* HfFeZn4 (space group F-43m): PBEsol Hill-averaged Poisson ratio 0.270, longitudinal sound speed in the polycrystalline material 5.042 km/s, transverse sound velocity v_t of the polycrystalline aggregate 2.832 km/s, Debye temperature from elastic wave velocities 391.9 K
* half-Heusler YbPtSb: PBEsol Hill-averaged Poisson ratio 0.326, longitudinal sound speed in the polycrystalline material 3.551 km/s, transverse sound velocity v_t of the polycrystalline aggregate 1.804 km/s, Debye temperature from elastic wave velocities 211.3 K
* Cr3Co (space group Pm-3n): MACE-MPA-0 (machine-learned potential) Hill-averaged Poisson ratio 0.269, longitudinal sound speed in the polycrystalline material 5.858 km/s, transverse sound velocity v_t of the polycrystalline aggregate 3.295 km/s, Debye temperature from elastic wave velocities 482.8 K
* WCo4Pt (space group F-43m): PET-OMat-S (machine-learned potential) Hill-averaged Poisson ratio 0.277, longitudinal sound speed in the polycrystalline material 4.617 km/s, transverse sound velocity v_t of the polycrystalline aggregate 2.565 km/s, Debye temperature from elastic wave velocities 370.5 K